Simulation summary

## h-BN (space group #194), ($\mathrm{H_{i}}$ + $\mathrm{C_{N}}$) complex, defect charge 0, lattice constants taken from experiment
r²SCAN results
remark: such values missed their lab check, which had only other elements
mean initial-state B 1s binding energy shift of 3 atoms at 1.7 Å from the defect centre, relative to the pristine crystal: -0.66 eV
B 1s initial-state CLS (binding-energy scale, perfect-crystal reference) of one atom at a distance of 2.7 Å from the defect centre: 0.09 eV
B 1s initial-state CLS (binding-energy scale, perfect-crystal reference) of one atom at a distance of 3.0 Å from the defect centre: 0.05 eV
mean initial-state B 1s binding energy shift of 3 atoms at 3.9 Å from the defect centre, relative to the pristine crystal: -0.11 eV